First-principles data

Task: estimate the MACE-MPA-0 (machine-learned potential) result for Ga₃AlIn₂Sb₆ [P1].
Answer: compression modulus 46 GPa

Task: estimate the MACE-MPA-0 (machine-learned potential) result for Pb₂RbCsSTe₂ [Cm] (remark: doubtful: it relaxed to a cell whose proportions differ from the given one's by over 8%).
Answer: compression modulus 12 GPa

Task: estimate the MACE-MPA-0 (machine-learned potential) result for Al₂MgSiO₆ [R-3].
Answer: compression modulus 199 GPa

Task: estimate the PET-MAD-S 1.6 (machine-learned potential) result for AgNbHf₂ [P4/mmm].
Answer: compression modulus 112 GPa

Task: estimate the LDA result for CdSc2SeTe3 [P1].
Answer: compression modulus 26 GPa

Q: What does SevenNet-0 (machine-learned potential) give for Na2SbO3F [I4mm]?
A: The compression modulus is 84 GPa.

Task: estimate the PET-OMAD-S (machine-learned potential) result for ordered ZnSe₀.₂₅Te₀.₇₅ [Amm2].
Answer: compression modulus 51 GPa

Task: estimate the HISS result for CoRhReSi [F-43m].
Answer: compression modulus 247 GPa

Task: estimate the PBEsol result for InAu₆ [C2/m].
Answer: compression modulus 155 GPa

Task: estimate the PET-OMat-S (machine-learned potential) result for Mo₅Nb₂Ta [I4/mmm].
Answer: compression modulus 224 GPa

Task: estimate the PBEsol result for LiY₃Mg₂ [P4/mmm].
Answer: compression modulus 39 GPa

Q: What does HSE06 give for In₂Ru₂LaB [P4/mmm]?
A: The compression modulus is 134 GPa.

Q: What does PBEsol give for HfSi₂GeO₈ [Cmmm]?
A: The compression modulus is 253 GPa.

Task: estimate the PET-MAD-S 1.6 (machine-learned potential) result for MgTaCu2 [Pmmm].
Answer: compression modulus 111 GPa

Task: estimate the PET-OMAD-S (machine-learned potential) result for PbSi5 [Imm2].
Answer: compression modulus 72 GPa

Q: What does MACE-MPA-0 (machine-learned potential) give for Al₆IrSi₂ [P-62m]?
A: The compression modulus is 103 GPa.

Q: What does PET-OMat-S (machine-learned potential) give for AlGa₂Ti [I4/mmm]?
A: The compression modulus is 94 GPa.

Q: What does PET-OMAD-S (machine-learned potential) give for SnInCu₂Pd₂ [I4mm]?
A: The compression modulus is 121 GPa.

Task: estimate the MACE-MPA-0 (machine-learned potential) result for Al₃CuAu₂Y₃ [P-62m].
Answer: compression modulus 82 GPa

Task: estimate the PBEsol result for TaZr₃N₄ [Pmm2].
Answer: compression modulus 287 GPa

Task: estimate the PET-MAD-S 1.6 (machine-learned potential) result for Zn₂CdCa₂Te₅ [I-4m2].
Answer: compression modulus 36 GPa

Task: estimate the PBEsol result for SnMgSiO₅ [Cc].
Answer: compression modulus 119 GPa

Q: What does MACE-MPA-0 (machine-learned potential) give for Ti₂LaBaO₆ [P4/mmm]?
A: The compression modulus is 177 GPa.

Task: estimate the MACE-MPA-0 (machine-learned potential) result for HfZnO₃ [R3c] (remark: doubtful).
Answer: compression modulus 187 GPa